According to r2SCAN+rVV10 with HSE06 band edges, titanium monoselenide (10-10) on top of monoclinic hafnium oxide (11-1) (remark: this method failed a lab check: a barrier's change between two metals on one substrate) has an electron barrier of 0.90 eV and a hole barrier of 4.77 eV.
At the r2SCAN+rVV10 level, Bi2OS2(001) with a trinickel phosphide (110) overlayer (remark: this method failed a lab check: work of separation) shows a work of separation of 1.12 J/m².
At the r2SCAN with HSE06 band edges level, a calcium monosilicide contact on InAlAs2(110) (remark: this method failed a lab check: a barrier's change between two contacts on one III–V crystal; this method failed a lab check: a barrier's change between two nitrides or other such compounds on Si or Ge) shows an electron barrier of -0.35 eV and a hole barrier of 1.71 eV.
According to r2SCAN+rVV10, titanium(0001) bonded to α-MoB-structured tungsten monoboride (112) (remark: this method failed its lab check) has a work of separation of 5.23 J/m², a work of adhesion (at most twice the metal's surface energy) of 4.81 J/m² and a contact angle of 0 degrees.
At the r2SCAN+rVV10 with HSE06 band edges level, vanadium diselenide/monolayer lead iodide (remark: this method failed a lab check: a barrier's change between two contacts, against spectra) shows a hole barrier of 1.618 eV.
At the r2SCAN+rVV10 level, gold(111) bonded to Ti-terminated tetragonal perovskite-structured lead titanate (100) shows a spacing of 2.53 Å.
At the r2SCAN with HSE06 band edges level, a hafnium nitride contact on 3C-SiC(110) (remark: this method failed its lab check) shows an electron barrier of 0.93 eV and a hole barrier of 1.29 eV.
According to r2SCAN with HSE06 band edges, CoSi2 on AlGaSb2(110) (remark: this method failed a lab check: a barrier's change between two contacts on one III–V crystal; this method failed a lab check: a barrier's change between two nitrides or other such compounds on Si or Ge) has an electron barrier of 0.43 eV and a hole barrier of 0.42 eV.
According to r2SCAN+rVV10, Fddd Sc2S3(001) on F-43m InAs(110) has a work of separation of 0.40 J/m², a shortest distance across of 2.75 Å and an interface dipole of -0.23 eV.
According to r2SCAN+rVV10, magnesium heptaboride (011) with a ruthenium(0001) overlayer (remark: this method failed a lab check: work of separation) has a work of separation of 4.19 J/m².
According to r2SCAN, a cobalt distannide contact on silicon(110) has an interface energy of 0.68 J/m².
According to r2SCAN, a ScGa2 contact on gallium arsenide (001) has an interface energy of 0.35 J/m².
At the r2SCAN with HSE06 band edges level, a lutetium monosilicide contact on silicon(001), with segregated Pt (remark: this method failed its lab check) shows an electron barrier of 0.37 eV and a hole barrier of 0.75 eV.
According to r2SCAN+rVV10, Si3Ge(112) [diamond structure (110)] with a Mo2GaC(0001) overlayer (remark: this method failed a lab check: work of separation) has a work of separation of 4.22 J/m².
According to r2SCAN+rVV10, niobium disulfide/monolayer hafnium disulfide has a unrelaxed work of separation of 0.258 J/m², a spacing of 3.265 Å, a work function of the contact of 6.291 eV and a change of vacuum level on adding the sheet of -0.122 eV.
According to r2SCAN, a dimolybdenum nitride contact on zinc telluride (110) has an interface energy of 0.99 J/m².
According to r2SCAN+rVV10, P3221 SiO2(01-11) on Im-3m Ta(100) (remark: carriers leaked into the film; an idealized interface; this method failed its lab check) has an inverse interface capacitance with relaxed ions of -1.0 m²/F and an added equivalent oxide thickness with relaxed ions of -0.3 Å.
According to r2SCAN+rVV10, R-3 ZnTiO3(0001) on I4/mmm OsAl2(101) has a work of separation of 2.58 J/m², a shortest distance across of 1.80 Å and an interface dipole of -0.83 eV.
At the HSE06 level, magnesium silicon arsenide (001) deposited on indium phosphide (100), coincidence cell 2 (remark: not checked against measurements) shows a valence offset (film less substrate) of 0.11 eV and a conduction offset (film less substrate) of 0.48 eV.
According to r2SCAN, the Al3Cd/amorphous hafnium oxide interface (remark: a learned potential made the glass; this method failed a lab check: effective work function on HfO₂) has an effective work function of 3.458 eV.
According to r2SCAN with HSE06 band edges, ZrGa on BeTe(001) (remark: this method failed its lab check) has an electron barrier of 1.94 eV and a hole barrier of 0.47 eV.
According to r2SCAN+rVV10, P-6m2 TaN(11-20) on P63mc ZnO(11-20) (remark: this method failed a lab check: work of separation) has a work of separation of 2.71 J/m².
At the r2SCAN level, Bi_(Ge,Si) at the NiSi0.5Ge0.5(010)/Si0.5Ge0.5(001) interface (sheet concentration of 1.62×10¹⁴ atoms/cm²) (remark: the reference site may not be converged; an idealized interface; this method failed its lab check) shows a segregation energy (from the interior of Si0.5Ge0.5) of -0.96 eV, a segregation energy (from the interior of NiSi0.5Ge0.5) of -1.02 eV and a partition energy (inside NiSi0.5Ge0.5 less inside Si0.5Ge0.5) of 0.06 eV.
At the r2SCAN+rVV10 level, yttrium diboride (10-11) with a LuRh2(100) overlayer shows a work of separation of 3.65 J/m², a shortest distance across of 1.99 Å and a contact potential of 1.15 eV.
According to r2SCAN+rVV10, Co2MnSn(100) with a tungsten mononitride (10-10) overlayer has a work of separation of 4.00 J/m², a shortest distance across of 2.06 Å and a contact potential of 0.80 eV.
At the r2SCAN+rVV10 level, yttrium scandate (100) with a ruthenium dioxide (100) overlayer shows a shortest distance across of 1.90 Å and an interface dipole of 1.19 eV.
At the r2SCAN level, NiSi on amorphous HfSiO4 (remark: a learned potential made the glass; this method failed a lab check: effective work function on HfO₂) shows an effective work function of 4.359 eV.
According to r2SCAN+rVV10 with HSE06 band edges, barium fluoride (110) deposited on Cu2ZnSiTe4(110) has a valence offset (film less substrate) of -4.98 eV and a conduction offset (film less substrate) of 2.97 eV.
According to dielectric-dependent PBE0, the amorphous TixHf1−xO2 (x = 0.6)/gallium antimonide heterojunction (remark: a learned potential made the glass; this method failed its lab check) has a theoretical insulator gap of 4.914 eV.
According to r2SCAN+rVV10, lead(001) bonded to N-terminated antiperovskite-structured Ti3AlN(001) has a work of separation of 1.43 J/m², a work of adhesion (at most twice the metal's surface energy) of 0.93 J/m², a contact angle of 0 degrees and a spacing of 2.23 Å.
According to r2SCAN, a WNi4 contact on β-Ga2O3(-201) has an interface energy of 2.09 J/m².
According to r2SCAN+rVV10 with HSE06 band edges, CaZn2As2(0001) deposited on scandium oxysulfide (0001) has a valence offset (film less substrate) of 2.29 eV and a conduction offset (film less substrate) of 0.26 eV.